{"compound": "a-SiO2 with an OH site density of 4.1 sites/nm²", "system": "reaction O-H* + HfCp2Me2 → O-Hf(C5H5)2Me* + CH4 (HfCp2Me2 = bis(cyclopentadienyl)dimethylhafnium) at a full inhibitor layer of bis(dimethylamino)dimethylsilane (bound by SiMe2(NMe2)2 + H* → SiC4H12N* + C2H7N; 2.1 per nm²), less one molecule per cell,, 1.45 nm² cell, gas at 10 Pa", "method": "transition-state theory on r²SCAN+rVV10", "remark": "not checked against measurements; one patch of a glass that a learned potential made; the reference layer relaxed to a lower form; the slab has a lower form; with estimated vibrations", "log10 of the reaction probability at 250 °C": -6.1}
{"compound": "Cu2O(100) slab with 5.6 bridge-bonded OH per nm² (native Cu oxide model)", "system": "reaction O-H* + Zr(NMe2)4 → O-Zr(NMe2)3* + HNMe2 (Zr(NMe2)4 = tetrakis(dimethylamido)zirconium), 1.43 nm² cell, gas at 10 Pa", "method": "transition-state theory on r²SCAN+rVV10", "remark": "this method missed its lab check on sticking probabilities; a higher saddle may lie on the way; an upper limit; no saddle was found", "log10 of the reaction probability at 250 °C": 0.0}
{"compound": "gas-phase conversion of PtCl2(CO)2 to Pt(CH3O)Cl(CO)2 via protonolysis by CH3OH with release of HCl", "method": "transition-state theory with Eckart tunneling on ωB97M-V//ωB97X-D3(BJ)", "remark": "this method missed its lab check on rates; one step's saddle wasn't found in DFT", "log₁₀ reaction probability per collision (100 °C, high-pressure limit)": -17.6, "log₁₀ reaction probability per collision (200 °C, high-pressure limit)": -15.0, "log₁₀ reaction probability per collision (300 °C, high-pressure limit)": -13.2, "log₁₀ reaction probability per collision (400 °C, high-pressure limit)": -12.0}
{"compound": "bare Mo(110)", "system": "reaction Mo(PhEt)2 → C16H19Mo* + H* (by C-H scission; Mo(PhEt)2 = bis(ethylbenzene)molybdenum), 1.12 nm² cell, gas at 10 Pa", "method": "transition-state theory on rev-vdW-DF2//r²SCAN+rVV10", "remark": "this method missed its lab check on sticking probabilities; a lower path may exist; a structure isn't fully relaxed; crowded by its periodic images", "log10 of the reaction probability at 250 °C": 0.0}
{"compound": "protonolysis reaction TaCl5 + HN(CH3)2 → Ta(N(CH3)2)Cl4 + HCl in the gas phase", "method": "transition-state theory with Eckart tunneling on ωB97M-V//ωB97X-D3(BJ)", "remark": "this method missed its lab check on rates; the pair may be trapped as a complex", "log₁₀ reaction probability per collision (100 °C, high-pressure limit)": -10.1, "log₁₀ reaction probability per collision (200 °C, high-pressure limit)": -9.1, "log₁₀ reaction probability per collision (300 °C, high-pressure limit)": -8.3, "log₁₀ reaction probability per collision (400 °C, high-pressure limit)": -7.8}
{"compound": "bare Co(0001)", "system": "reaction [C5H14NSi]* + MoO2Cl2 → Cl* + [C5H14NSi]MoO2Cl* at a full inhibitor layer of (dimethylamino)trimethylsilane (bound by SiMe3(NMe2) → SiC5H14N* + ½ H2; 2.0 per nm²), 1.47 nm² cell, gas at 10 Pa", "method": "transition-state theory on r²SCAN+rVV10", "remark": "not checked against measurements; an upper limit; with estimated vibrations", "log10 of the reaction probability at 400 °C": 0.0}
{"compound": "bare W(110)", "system": "reaction [C4H10O3Si]H* + MoCl5 → [C4H10O3Si]MoCl4* + HCl at a full inhibitor layer of butyltrihydroxysilane (bound by Si(nBu)(OH)3 → SiC4H11O3* + ½ H2; 5.4 per nm²), 1.48 nm² cell, gas at 10 Pa", "method": "transition-state theory on optB88-vdW//r²SCAN+rVV10", "remark": "not checked against measurements; each molecule is taken to wait as the bound ion; from a constrained structure, not a true saddle; with estimated vibrations", "log10 of the reaction probability at 400 °C": -11.3}
{"compound": "gas-phase reaction Zr(N(CH3)2)4 + cyclo[CH2SiH2CH2SiH2] → Zr(CH2SiH2CH2SiH2N(CH3)2)(N(CH3)2)3", "system": "second reactant: a molecular model of a carbosilane ring of two Si; surface modeled: a low-k organosilicate", "method": "transition-state theory with Eckart tunneling on ωB97M-V//ωB97X-D3(BJ)", "remark": "not checked against measurements; another of the model's groups binds in the highest saddle, which may lie too low", "log₁₀ reaction probability per collision (100 °C, high-pressure limit)": -11.4, "log₁₀ reaction probability per collision (200 °C, high-pressure limit)": -10.6, "log₁₀ reaction probability per collision (300 °C, high-pressure limit)": -10.0, "log₁₀ reaction probability per collision (400 °C, high-pressure limit)": -9.5}
{"compound": "gas-phase reaction MoOF4 + SiH(OSiH3)3 → Mo(Si(OSiH3)3)(OH)F4", "system": "second reactant: a molecular model of a hydride; surface modeled: silica", "method": "transition-state theory with Eckart tunneling on ωB97M-V//ωB97X-D3(BJ)", "remark": "not checked against measurements", "log₁₀ reaction probability per collision (100 °C, high-pressure limit)": -35.3, "log₁₀ reaction probability per collision (200 °C, high-pressure limit)": -29.2, "log₁₀ reaction probability per collision (300 °C, high-pressure limit)": -25.1, "log₁₀ reaction probability per collision (400 °C, high-pressure limit)": -22.1}
{"compound": "gas-phase oxidative addition of NH3 to Pt(CH3)2(CO)2 to form PtH(CH3)2(NH2)(CO)2", "method": "transition-state theory with Eckart tunneling on ωB97M-V//ωB97X-D3(BJ)", "remark": "this method missed its lab check on rates; may be far slower at low pressure", "log₁₀ reaction probability per collision (100 °C, high-pressure limit)": -43.2, "log₁₀ reaction probability per collision (200 °C, high-pressure limit)": -35.1, "log₁₀ reaction probability per collision (300 °C, high-pressure limit)": -29.7, "log₁₀ reaction probability per collision (400 °C, high-pressure limit)": -25.9}
{"compound": "the gas-phase ligand exchange SiHCl3 + AlI3 → SiHCl2I + AlClI2", "method": "transition-state theory with Eckart tunneling on ωB97M-V//ωB97X-D3(BJ)", "remark": "not checked against measurements", "log₁₀ reaction probability per collision (100 °C, high-pressure limit)": -13.7, "log₁₀ reaction probability per collision (200 °C, high-pressure limit)": -12.1, "log₁₀ reaction probability per collision (300 °C, high-pressure limit)": -11.0, "log₁₀ reaction probability per collision (400 °C, high-pressure limit)": -10.2}
{"compound": "a-HfO2 with an OH site density of 6.7 sites/nm²", "system": "reaction O-H* + Ta(NMe2)5 → O-Ta(NMe2)4* + HNMe2 (Ta(NMe2)5 = pentakis(dimethylamido)tantalum), 1.19 nm² cell, gas at 10 Pa", "method": "transition-state theory on optB88-vdW//r²SCAN+rVV10", "remark": "r2SCAN+rVV10 missed its lab check on sticking probabilities; a lower, reacted state exists; an upper limit; no saddle was found; one patch of a glass that a learned potential made", "log10 of the reaction probability at 250 °C": 0.0}
{"compound": "gas-phase reaction MoH2Cp2 + SiH3OH → MoH(OSiH3)Cp2 + H2", "system": "second reactant: a molecular model of a lone silanol, in its smallest model; surface modeled: silica", "method": "transition-state theory with Eckart tunneling on ωB97M-V//ωB97X-D3(BJ)", "remark": "not checked against measurements", "log₁₀ reaction probability per collision (100 °C, high-pressure limit)": -30.3, "log₁₀ reaction probability per collision (200 °C, high-pressure limit)": -24.9, "log₁₀ reaction probability per collision (300 °C, high-pressure limit)": -21.4, "log₁₀ reaction probability per collision (400 °C, high-pressure limit)": -18.9}
{"compound": "the gas-phase abstraction AlF3 + CH3 → AlF2 + CH3F", "method": "transition-state theory with Eckart tunneling on ωB97M-V//ωB97X-D3(BJ)", "log₁₀ reaction probability per collision (100 °C, high-pressure limit)": -30.0, "log₁₀ reaction probability per collision (200 °C, high-pressure limit)": -24.4, "log₁₀ reaction probability per collision (300 °C, high-pressure limit)": -20.7, "log₁₀ reaction probability per collision (400 °C, high-pressure limit)": -18.0}
{"compound": "gas-phase reaction Ru(EtCp)(dmpd) + Si(NH2)4 → Ru(NHSi(NH2)3)(EtCp) + Hdmpd", "system": "second reactant: a molecular model of an amino group; surface modeled: silicon nitride; Hdmpd: 2,4-dimethyl-1,3-pentadiene, dmpd: 2,4-dimethylpentadienyl", "method": "transition-state theory with Eckart tunneling on ωB97M-V//ωB97X-D3(BJ)", "remark": "not checked against measurements", "log₁₀ reaction probability per collision (100 °C, high-pressure limit)": -21.7, "log₁₀ reaction probability per collision (200 °C, high-pressure limit)": -18.5, "log₁₀ reaction probability per collision (300 °C, high-pressure limit)": -16.4, "log₁₀ reaction probability per collision (400 °C, high-pressure limit)": -14.9}
{"compound": "addition channel of the gas-phase RuO4 + HCHO reaction leading to RuO2(HCOO)(OH)", "method": "transition-state theory with Eckart tunneling on ωB97M-V//ωB97X-D3(BJ)", "remark": "not checked against measurements; spin-contaminated; part of the path wasn't followed, so the barrier may be higher; may be far slower at low pressure", "log₁₀ reaction probability per collision (100 °C, high-pressure limit)": -10.4, "log₁₀ reaction probability per collision (200 °C, high-pressure limit)": -9.0, "log₁₀ reaction probability per collision (300 °C, high-pressure limit)": -8.0, "log₁₀ reaction probability per collision (400 °C, high-pressure limit)": -7.2}